PBEsol predicts that ordered In0.5Ga0.5P0.5As0.5(11-20) surface in R3m (8.1 Å thick) has an electron affinity of 4.0 eV.

r2SCAN+D3(BJ) predicts that a 2D sheet of ordered Sb2Se1.5Te1.5 (remark: doubtful) has an electron affinity of 4.4 eV.

PBEsol gives the (110) surface of WMoGeSi3 in P4mm (4.6 Å film) a work function of 4.4 eV.

PBE predicts that C1 Nb1(0001) surface in P63/mmc (11.1 Å thick) has a mean distance to the nearest neighbour of 2.129 Å, a distance between the film's outermost nuclei of 9.007 Å and a shortest distance between two atoms of 2.105 Å.

PBE predicts that a 2D sheet of Bi1 Sb1 Sn1 Te4 (remark: doubtful: it includes the strain energy of another functional's geometry) has a formation energy of -0.2 eV per atom.

r2SCAN predicts that a (100) slab of Ge1 Ni1 (~8 Å thick, outermost Ge replaced by Al) has a density of states within about 0.2 eV of the Fermi level of 0.538 states/eV per atom.

PW91 gives Cs2 Se3(100) surface in Cmc21 (4.1 Å thick) an ionization potential of 4.5 eV.

optB88-vdW gives a sheet of 3R-MoS2 in R3m (2 layers) a calculated band gap of 1.1 eV.

PW91 gives a Te substitutional on I (TeI) in Ba1 I1 O2 Sc1 in C2/c (1 of 6 replaced) a net spin moment of the cell of 1 μB and a largest spin moment on one atom of 0.360 μB.

PBE gives xenotime-type LuPO4(110) surface (4.8 Å thick) (remark: doubtful: it includes the strain energy of another functional's geometry) a surface energy of 0.8 J/m².

WC gives As1 P1 Pd1 in Cc (remark: doubtful: it includes the strain energy of another functional's geometry) an energy of mixing from PdAs2 and PdP2 in the C2/c structure of 20.48 meV/atom.

PET-OMat-S (machine-learned potential) gives Be2 Nb1 Si2 Y1(11-20) surface in P-3m1 (7.5 Å thick) a surface energy of 1.6 J/m².